| compound | symmetry | functional | n at 589 nm including e–h interaction |
|---|---|---|---|
| F4InMgRb | I4mm | HSE06+BSE | 1.992 |
| HfGeO4 | I41/amd | HSE06+BSE | 2.014 |